Calculated properties

NbC in Fm-3m, on the lattice of HfC by r2SCAN meta-GGA -> mean density of states in a window of roughly ±0.2 eV centred on EF 0.408 states/eV per atom, Fermi-surface average of vF 7.576 10⁵ m/s
CdSnSb2 in P3m1, external pressure of 3 GPa by PW91 -> mean density of states in a window of roughly ±0.2 eV centred on EF 0.255 states/eV per atom, Fermi-surface average of vF 3.444 10⁵ m/s
KSbO2S in P4mm by r2SCAN+D3(BJ) (remark: doubtful) -> mean density of states in a window of roughly ±0.2 eV centred on EF 0.218 states/eV per atom
Nb4C2PS in P-6m2, (0001)-plane biaxial strain: -1.2% by SCAN -> mean density of states in a window of roughly ±0.2 eV centred on EF 0.403 states/eV per atom